First-principles data

PBEsol predicts that NaAs [P212121, no. 19] (at 4 GPa) (remark: doubtful: the cell may not be fully relaxed) has a unit-cell edge length b of 5.915 angstrom and a c of 10.03 angstrom.